NbVO4 (space group Pbcn) | HSE06 hybrid DFT | maximum atomic magnetic moment μ_max: 1.50 Bohr magnetons | saturation magnetic polarisation Js: 0.18 T | energy gain of the FM state over the most stable alternative spin configuration: -8 meV per magnetic atom
Ni3CrMoO8(SO4) (space group P-1) | r2SCAN+D4 | maximum atomic magnetic moment μ_max: 1.66 Bohr magnetons | saturation magnetic polarisation Js: 0.00 T | energy gain of the FM state over the most stable alternative spin configuration: -13 meV per magnetic atom